First-principles data

Crystal & Symmetry & System & Method & Remark & Result & experiment \\
\hline
SnTe2 & Pnnm & - & PBEsol & - & density ρ 6.206 g/cm3; mean nearest-neighbour (NN) spacing 2.923 Å; a-axis length 5.681 Å; b-axis length 8.048 Å; unit cell dimension c 4.377 Å; avg. NN distance at the Sn site (6 neighbors) 3.100 Å & - \\
rhombohedral Br$_{6}$Pb$_{2}$Sr & R$\bar{3}$m & - & r²SCAN & - & CBM effective mass 0.48 m_0 & - \\
C4H12F4O2Se2Sn2 & P-1 & - & rVV10 & - & CBM effective mass 1.20 m_0 & - \\
orthorhombic BaMgSr$_{4}$ & Amm2 & - & PET-OMat-S (machine-learned potential) & - & formation energy from the elements 0.06 eV atom⁻¹ & - \\
orthorhombic MgN$_{5}$Zr$_{4}$ & Immm & -1.5% biaxial strain in the (001) plane & r2SCAN+SOC & - & N(E) within ~0.2 eV of E$_{F}$ 0.234 states/eV per atom; ΔE vs. the undeformed cell 8.913 meV/atom; mean biaxial stress (tension positive) -8.225 GPa & - \\
NbMoS4 & R3m & at 1.5 GPa & rev-vdW-DF2 & doubtful: the average over energy may be far from the value at the Fermi level itself, and can even change the other way & N(E) within ~0.2 eV of E$_{F}$ 0.442 states/eV per atom & - \\
C30H36Br2N2S4 & P-1 & - & LDA & - & calculated minimum direct band gap 0.435 eV & - \\
tetragonal Fe$_{2}$MnNi & P4/mmm & -0.8% biaxial strain in the (001) plane & MACE-MPA-0 (machine-learned potential) & - & ΔE vs. the undeformed cell 1.307 meV/atom; mean biaxial stress (tension positive) -2.350 GPa & - \\
orthorhombic Al$_{3}$CuRh$_{4}$ & Pmmm & at 1.5 GPa & vdW-DF-cx & - & N(E) within ~0.2 eV of E$_{F}$ 0.415 states/eV per atom & - \\
tetragonal N$_{5}$Sc$_{4}$Y & I4/m & - & r²SCAN & - & a-axis length 7.258 Å; unit cell dimension c 4.609 Å; density ρ 4.634 g/cm3; mean nearest-neighbour (NN) spacing 2.230 Å & - \\
orthorhombic CPb$_{3}$ & Pmmn & - & LDA & doubtful: it includes the strain energy of another functional's geometry & formation energy from the elements 0.93 eV atom⁻¹ & - \\
tetragonal FeMnNi$_{9}$Pd & P4mm & - & PET-OMat-S (machine-learned potential) & - & elastic stiffness constant C$_{44}$ 120.7 GPa; Voigt-Reuss-Hill Poisson ratio ν$_{VRH}$ 0.293; polycrystalline longitudinal elastic wave velocity v$_{l}$ 5.737 km s⁻¹; transverse sound velocity v$_{t}$ of the polycrystalline aggregate 3.105 km s⁻¹; θ$_{D}$ from elastic constants 457.9 K & - \\
Ru4CoIr7 & C2 & -2.4% uniaxial strain along [010] & r²SCAN & - & N(E) within ~0.4 eV of E$_{F}$ 0.935 states/eV per atom; ΔE vs. the undeformed cell 15.85 meV/atom; applied uniaxial stress (σ > 0 for tension) -15.94 GPa & - \\
monoclinic Al$_{7}$Cu$_{6}$Pt & P2/m & - & BEEF-vdW & - & N(E) within ~0.4 eV of E$_{F}$ 0.266 states/eV per atom & - \\
W2Sn3S3Se7 & P3m1 & - & r2SCAN+rVV10 & - & formation energy from the elements -0.36 eV atom⁻¹ & - \\
monoclinic AuLaS$_{2}$ & Pc & - & r²SCAN & doubtful: two programs disagree under PBEsol & b-axis length 9.169 Å & - \\
trigonal Cl$_{6}$K$_{2}$Ru & P$\bar{3}$m1 & - & PBEsol & - & formation energy from the elements -1.23 eV atom⁻¹ & - \\
rhombohedral Br$_{6}$Cu$_{2}$Te & R$\bar{3}$ & - & TM & - & CBM effective mass 0.58 m_0 & - \\
NaCl-type CsF & - & - & PBE0 & - & calculated bandgap 8.12 eV & band gap = 9.9 eV (rocksalt) \\
Ir4Rh5Ni & P4/mmm & -1.5% uniaxial strain along [001] & r²SCAN & - & N(E) within ~0.2 eV of E$_{F}$ 1.183 states/eV per atom; ΔE vs. the undeformed cell 3.038 meV/atom; applied uniaxial stress (σ > 0 for tension) -4.808 GPa & - \\
rhombohedral Al$_{2}$As$_{5}$BGa$_{2}$ & R3m & - & mBEEF & - & CBM effective mass 0.12 m_0 & - \\
monoclinic Co$_{2}$Cu$_{3}$Pt$_{2}$ & C2/m & -0.75% biaxial strain in the (001) plane & HSE03 & - & magnetization M 0.68 μB per atom & - \\
tetragonal AgBaSi$_{6}$ & P4/mmm & - & PBEsol & without LO-TO splitting & highest optical phonon frequency at Γ 403 cm⁻¹ & - \\
orthorhombic Co$_{2}$IrMo$_{2}$Pt$_{3}$ & Pmm2 & - & PBEsol & - & bulk elastic modulus 280 GPa & - \\
CHf$_{2}$Se MAX phase & - & - & PET-MAD-S 1.6 (machine-learned potential) & - & average volume per atom 15.8 Å³ per atom & - \\
trigonal C$_{2}$CsPdRb & P3m1 & - & LDA & - & average volume per atom 25.8 Å³ per atom & - \\
hexagonal Te$_{2}$V & P6$_{3}$mc & +2.25% biaxial strain in the (0001) plane, other dimensions held & HSE06 & - & calculated bandgap 0.00 eV & - \\
ScHSSe & Cmc21 & +1% biaxial strain in the (010) plane & HSE06+D3(BJ) & - & optical absorption threshold at 10 per micron 3.147 eV; reflectance R at λ = 589 nm 18.26 %; 589 nm refractive index 2.492; Im(ñ) at 589 nm 0.000; 193 nm refractive index 1.739; Im(ñ) at 193 nm 1.416 & - \\
AgAsCu2S3Se & Cm, #8 & - & HSE06 & - & calculated minimum direct band gap 0.847 eV & - \\
orthorhombic BeGe$_{2}$HgP$_{4}$ & Ama2 & - & r²SCAN & - & energy relative to the ordered I$\bar{4}$ structure 26.20 meV/atom & - \\
monoclinic Br$_{2}$ISn & C2/m & -2% biaxial strain in the (001) plane & HSE06+D3 & - & calculated bandgap 2.91 eV & - \\
Zr4Rh4SbAs3 & P-43m & -2.25% uniaxial strain along [001] & OFR2 & doubtful & CBM effective mass 0.35 m_0 & - \\